Computed values

Calculations on an O atom (bonded to 2 In and 2 Zn; 3.46 Å from the defect) at interstitial H (charge -1; as a hydroxyl; nearest metals Ga at 2.5 Å, In at 2.6 Å, Zn at 2.8 Å, Zn at 2.9 Å and In at 3.1 Å) in InGaZnO4 with an amorphous structure with HSE06 on r2SCAN geometries (remark: such values missed their lab check; a learned potential made the glass; it may ionize in a larger cell; metals trap two of the electrons, and in HSE06 such forms are almost never as stable as charge +1) yield an electric quadrupole coupling constant C_Q of the O-17 nucleus of -2.99 MHz.
Calculations on an O atom (neighbours Ga at 1.86 Å (which has 5 O), Ga at 1.89 Å (4 O), Ga at 1.91 Å (5 O); 2.31 Å from the defect) at an O vacancy (charge +2; the missing O was bonded to 4 Ga; nearest metals Ga at 1.9 Å, Ga at 2.1 Å, Ga at 2.4 Å, Ga at 2.6 Å and Ga at 3.1 Å) in Ga2O3 with an amorphous structure with HSE06 on r2SCAN geometries (remark: such values missed their lab check; a learned potential made the glass) yield an electric quadrupole coupling constant C_Q of the O-17 nucleus of 5.71 MHz and an EFG asymmetry parameter η of 0.09.
Calculations on an O atom (bonded to 2 In and 1 Ga; to 3 In and 1 Ga without the defect; 2.54 Å from the defect) at interstitial H (charge +1; as a hydroxyl; nearest metals Zn at 2.5 Å, In at 2.7 Å, Zn at 2.7 Å, In at 2.8 Å and Zn at 2.8 Å) in amorphous 3:1:1 indium-gallium-zinc oxide with HSE06 on r2SCAN geometries (remark: such values missed their lab check; a learned potential made the glass) yield an electric quadrupole coupling constant C_Q of the O-17 nucleus of 4.39 MHz.
Calculations on an O atom (bonded to 1 In and 2 Ga at 1.84 to 2.33 Å) in amorphous 4:2:3 indium-gallium-zinc oxide (defect-free quenched configuration #1) with HSE06 on r2SCAN geometries (remark: such values missed their lab check; a learned potential made the glass) yield an electric quadrupole coupling constant C_Q of the O-17 nucleus of 5.73 MHz.
Calculations on an O atom (of a hydroxyl; neighbours Zn at 2.03 Å (which has 3 O), Zn at 2.08 Å (5 O), Zn at 2.09 Å (4 O), Zn at 2.20 Å (5 O); H at 1.059 Å; 1.06 Å from the defect) at interstitial H (charge -1; as a hydroxyl; nearest metals Zn at 2.3 Å, Zn at 2.4 Å, Zn at 2.5 Å, In at 2.5 Å and Zn at 2.7 Å) in amorphous 2:1:3 indium-gallium-zinc oxide with LAK on r2SCAN geometries (remark: such values missed their lab check; a learned potential made the glass; it may ionize in a larger cell; metals trap two of the electrons, and in HSE06 such forms are almost never as stable as charge +1; includes a lasting rearrangement of the glass) yield an electric quadrupole coupling constant C_Q of the O-17 nucleus of -1.58 MHz and an EFG asymmetry parameter η of 0.88.
With r2SCAN with semicore states, we obtain for an O atom (bonded to 1 In and 3 Zn at 1.93 to 2.14 Å) in amorphous 1:3:6 indium-gallium-zinc oxide (defect-free quenched configuration #3) (remark: such values missed their lab check; a learned potential made the glass) an electric quadrupole coupling constant C_Q of the O-17 nucleus of -2.09 MHz.
Calculations on an O atom (bonded to 1 Ga and 3 Zn at 1.84 to 2.03 Å) in amorphous In-Ga-Zn oxide (In:Ga:Zn = 2:2:1) (defect-free, quenched sample 4) with LAK on r2SCAN geometries (remark: such values missed their lab check; a learned potential made the glass) yield an electric quadrupole coupling constant C_Q of the O-17 nucleus of -2.26 MHz.
Calculations on an O atom (bonded to 2 In and 2 Zn; 3.21 Å from the defect) at interstitial H (charge +1; as a hydroxyl; nearest metals Zn at 2.6 Å, Ga at 2.7 Å, Zn at 2.8 Å, Zn at 2.8 Å and In at 2.9 Å) in amorphous 5:1:6 indium-gallium-zinc oxide with LAK on r2SCAN geometries (remark: such values missed their lab check; a learned potential made the glass) yield an electric quadrupole coupling constant C_Q of the O-17 nucleus of 2.94 MHz.
With r²SCAN, we obtain for an O atom (bonded to 4 Zn; 2.48 Å from the defect) at an O vacancy (charge +2; the missing O was bonded to 1 In and 3 Zn; nearest metals Zn at 1.9 Å, Zn at 2.1 Å, In at 2.2 Å, Zn at 2.5 Å and Zn at 3.6 Å) in amorphous 1:1:4 indium-gallium-zinc oxide (remark: such values missed their lab check; a learned potential made the glass) an electric quadrupole coupling constant C_Q of the O-17 nucleus of 1.86 MHz and an EFG asymmetry parameter η of 0.60.
Calculations on an O atom (bonded to 2 In and 2 Zn; 2.74 Å from the defect) at interstitial H (charge +1; as a hydroxyl; nearest metals In at 2.3 Å, Zn at 2.5 Å, In at 2.6 Å, In at 2.6 Å and In at 2.9 Å) in amorphous In-Zn oxide (In:Zn = 1:1) with HSE06 on r2SCAN geometries (remark: such values missed their lab check; a learned potential made the glass) yield an electric quadrupole coupling constant C_Q of the O-17 nucleus of -1.11 MHz.
Calculations on an O atom (bonded to 2 Ga and 1 Zn; to 3 Ga and 1 Zn without the defect; 2.82 Å from the defect) at interstitial H (charge -1; as a hydroxyl; nearest metals Zn at 2.4 Å, Ga at 2.4 Å, Ga at 2.9 Å, Ga at 3.1 Å and Ga at 3.6 Å) in amorphous oxide of Ga and Zn in the atomic ratio 5:1 with r²SCAN (remark: such values missed their lab check; a learned potential made the glass; metals trap two of the electrons, and in HSE06 such forms are almost never as stable as charge +1; includes a lasting rearrangement of the glass) yield an electric quadrupole coupling constant C_Q of the O-17 nucleus of 5.60 MHz and an EFG asymmetry parameter η of 0.40.
Calculations on an O atom (bonded to 4 Zn; 2.82 Å from the defect) at interstitial H (charge -1; as a hydroxyl; nearest metals Zn at 2.4 Å, Zn at 2.5 Å, Zn at 2.5 Å, Zn at 2.5 Å and Zn at 2.6 Å) in amorphous oxide of In and Zn in the atomic ratio 1:5 with LAK on r2SCAN geometries (remark: such values missed their lab check; a learned potential made the glass; it may ionize in a larger cell; metals trap two of the electrons, and in HSE06 such forms are almost never as stable as charge +1; the sign means little, as η is near 1) yield an electric quadrupole coupling constant C_Q of the O-17 nucleus of 2.37 MHz.
With r²SCAN, we obtain for an O atom (bonded to 3 In at 2.02 to 2.09 Å) in amorphous In-Ga oxide (In:Ga = 3:1) (defect-free, quenched sample 1) (remark: such values missed their lab check; a learned potential made the glass) an electric quadrupole coupling constant C_Q of the O-17 nucleus of 4.48 MHz and an EFG asymmetry parameter η of 0.51.
With HSE06 on r2SCAN geometries, we obtain for an O atom (bonded to 3 Ga; 2.94 Å from the defect) at an O vacancy holding one H (charge -1; as H on metal; the missing O was bonded to 3 Ga; nearest metals Ga at 1.4 Å, Zn at 2.0 Å, Ga at 2.3 Å, Zn at 3.0 Å and Ga at 3.2 Å) in amorphous 1:2:1 indium-gallium-zinc oxide (remark: such values missed their lab check; a learned potential made the glass; metals trap two of the electrons, and in HSE06 such forms are almost never as stable as charge +1) an electric quadrupole coupling constant C_Q of the O-17 nucleus of 5.70 MHz.
With LAK on r2SCAN geometries, we obtain for an O atom (bonded to 3 In and 1 Ga; 3.13 Å from the defect) at an O vacancy (charge 0; the missing O was bonded to 3 In and 1 Zn; nearest metals In at 1.7 Å, In at 1.8 Å, In at 2.7 Å, Zn at 2.7 Å and In at 3.6 Å) in amorphous In-Ga-Zn oxide (In:Ga:Zn = 5:1:3) (remark: such values missed their lab check; a learned potential made the glass; the sign means little, as η is near 1) an electric quadrupole coupling constant C_Q of the O-17 nucleus of -2.27 MHz.
Calculations on an O atom (bonded to 3 In and 1 Zn at 1.89 to 2.44 Å) in amorphous 3:2:1 indium-gallium-zinc oxide (defect-free quenched configuration #2) with LAK on r2SCAN geometries (remark: such values missed their lab check; a learned potential made the glass) yield an electric quadrupole coupling constant C_Q of the O-17 nucleus of 3.64 MHz.
Calculations on an O atom (bonded to 2 In and 1 Ga at 1.93 to 2.18 Å) in amorphous oxide of In and Ga in the atomic ratio 1:1 (defect-free quenched configuration #1) with LAK on r2SCAN geometries (remark: such values missed their lab check; a learned potential made the glass) yield an electric quadrupole coupling constant C_Q of the O-17 nucleus of 3.96 MHz.
Calculations on an O atom (bonded to 2 Ga and 2 Zn; 3.01 Å from the defect) at an O vacancy (charge 0; the missing O was bonded to 3 Ga; nearest metals Ga at 1.5 Å, Ga at 1.7 Å, Ga at 2.3 Å, Ga at 3.1 Å and Zn at 3.1 Å) in amorphous 1:4:1 indium-gallium-zinc oxide with r²SCAN (remark: such values missed their lab check; a learned potential made the glass) yield an electric quadrupole coupling constant C_Q of the O-17 nucleus of -3.19 MHz and an EFG asymmetry parameter η of 0.82.